First-principles data

TiW4C5 in R-3m, no spin by r2SCAN meta-GGA => volume 10.3 Å^3/atom
VCl₃ in P6₃/mcm, no. 193 by r2SCAN+rVV10 (remark: the magnetic order is undecided) => total magnetic moment per atom 0.00 μB per atom